Computed values

Si/Ti-terminated Ti5Si3(0001) with adsorbed H2
functional: detailed balance with unit sticking on RPBE//rev-vdW-DF2
remark: the same calculation in rev-vdW-DF2 missed its lab check on binding energies; the program warned about an electronic state
log10(k_des/s⁻¹) at 200 °C: 13.1
log10(k_des/s⁻¹) at 300 °C: 13.3
log10(k_des/s⁻¹) at 400 °C: 13.4